First-principles data

An H atom (of a hydroxyl; nearest O at 0.997 and 1.74 Å; its O has In at 2.19 Å (which has 6 O), In at 2.20 Å (5 O), In at 2.29 Å (5 O)) at interstitial H (charge +1; as a hydroxyl; nearest metals In at 2.5 Å, In at 2.7 Å, In at 2.7 Å, Zn at 2.7 Å and Ga at 2.7 Å) in a-InGaZnO₄ cooled at a rate of 3 × 10¹² K/s was studied in DFT (r2SCAN) (remark: such values missed their lab check, which had only other elements; a learned potential made the glass), where its electric quadrupole coupling constant C_Q of the ²H nucleus equals 0.202 MHz and its EFG tensor asymmetry equals 0.04.